Within HSE06@PBE, Al<sub>3</sub>As<sub>2</sub>Sb (space group No. 156) is found to have a calculated smallest direct gap of 1.385 eV. PbSi5C6 (space group P31m) was studied in HSE06@PBE, where its calculated smallest direct gap equals 3.487 eV.